Calculations on V_Si^{0} (site 1 of 3) in WNb3Si8 [No. 71] (36-atom supercell, referenced to the pure elements) with r2SCAN yield a defect formation energy of 2.95 eV. With LDA, we obtain for a 2D form of Fe6SSe5 [No. 6] (1 layer thick) (remark: doubtful) a density of electronic states g(E) within roughly 0.2 eV on either side of the Fermi level of 0.697 states/eV per atom.